Computed values

α-cristobalite SiO2(101) with 4.9 single silanols per nm², band of the bend of OH bonded to Ta (mixed with the antisymmetric Ta-O stretch of OH bonded to Ta; the 3rd highest in wavenumber of 3 such; one mode per cell) at the reacting site before the step Ta-O-H* + HfCl4 → Ta-O-HfCl3* + HCl (earlier: TaCl5 binds at O-H and loses Cl as HCl, then H2O replaces the grafted group's Cl with OH, releasing HCl (four times)), 1.6 nm² cell; rev-vdW-DF2 (remark: such values missed their lab check in r2SCAN+rVV10); harmonic wavenumber: 530 cm-1